When Ge$_3$MoN$_3$ in P4/nmm, #129 is calculated with DFT-r2SCAN, the density is 5.20 g/cm3, the energy relative to the most stable decomposition products is 347 meV/atom, the energy of cohesion is 4.43 eV per atom and the DOS(E$_F$) is 0.35 per eV per atom.
When SiB$_2$CS$_2$ in P3m1, #156 is calculated with r2SCAN+rVV10, the density is 2.76 g/cm3, the energy relative to the most stable decomposition products is 30 meV/atom and the energy of cohesion is 5.64 eV per atom.
We ran r2SCAN+rVV10 on Sc$_2$TaS$_5$ in P-1, #2 and found that its density is 4.37 g/cm3, its energy relative to the most stable decomposition products is 71 meV/atom, its energy of cohesion is 5.79 eV per atom and its DOS(E$_F$) is 0.24 per eV per atom.
When Ti2SeS2 in Cc is calculated with r2SCAN+rVV10, the density is 4.36 g/cm3, the energy relative to the most stable decomposition products is -6 meV/atom, the energy of cohesion is 5.32 eV per atom and the DOS(E$_F$) is 0.45 per eV per atom.
We ran r2SCAN+U+rVV10 on BiCoGeO5 in P-1 and found that its density is 6.59 g/cm3 and its energy relative to the most stable decomposition products is 88 meV/atom.
When YOsO$_4$ in P2/c, #13 is calculated with DFT-r2SCAN, the density is 7.70 g/cm3, the energy relative to the most stable decomposition products is 56 meV/atom and the energy of cohesion is 6.21 eV per atom.
We ran r2SCAN+U+rVV10 on Pb$_3$TiO$_4$ in Cm, #8 and found that its density is 8.83 g/cm3, its energy relative to the most stable decomposition products is 61 meV/atom and its DOS(E$_F$) is 0.09 per eV per atom.
We ran r2SCAN+rVV10 on CuGe$_2$O$_5$ in Pmma, #51 and found that its density is 6.19 g/cm3, its energy relative to the most stable decomposition products is 63 meV/atom and its energy of cohesion is 4.88 eV per atom.
We ran DFT-r2SCAN on Sc$_2$NbO$_5$ in Pbcn, #60 and found that its density is 4.19 g/cm3, its energy relative to the most stable decomposition products is 68 meV/atom and its energy of cohesion is 7.00 eV per atom.
When Sc$_2$Si$_5$Sb$_3$ in P3m1, #156 is calculated with r2SCAN+rVV10, the density is 4.21 g/cm3, the energy relative to the most stable decomposition products is 58 meV/atom, the energy of cohesion is 4.48 eV per atom and the DOS(E$_F$) is 0.12 per eV per atom.
When ZrWO$_5$ in P2$_1$/c, #14 is calculated with r2SCAN+rVV10, the density is 6.62 g/cm3, the energy relative to the most stable decomposition products is 18 meV/atom and the energy of cohesion is 7.03 eV per atom.
When NbV$_2$Se$_2$ in I4/mmm, #139 is calculated with r2SCAN+rVV10, the density is 6.63 g/cm3, the energy of cohesion is 5.02 eV per atom and the DOS(E$_F$) is 0.64 per eV per atom.
In experiments on AlPO4 (phase not stated), the density is 2.57 g/cm³ (single crystal). When aluminium orthophosphate in P4/m, #83 is calculated with DFT-r2SCAN, the density is 3.48 g/cm3, the energy relative to the most stable decomposition products is 371 meV/atom and the energy of cohesion is 5.55 eV per atom.
We ran DFT-r2SCAN on La$_3$Rh$_2$Pt in P2$_1$/m, #11 (non-spin-polarized) and found that its density is 9.06 g/cm3, its energy of cohesion is 5.69 eV per atom and its DOS(E$_F$) is 0.462 per eV per atom.
We ran DFT-r2SCAN on Cs4ScMg3Mn4Bi8 in P42/mmc and found that its density is 5.95 g/cm3, its energy relative to the most stable decomposition products is 20 meV/atom, its energy of cohesion is 2.57 eV per atom and its DOS(E$_F$) is 0.27 per eV per atom.
When NbInSn in Fddd, #70 is calculated with DFT-r2SCAN, the density is 7.80 g/cm3, the energy relative to the most stable decomposition products is 65 meV/atom, the energy of cohesion is 4.10 eV per atom and the DOS(E$_F$) is 0.46 per eV per atom.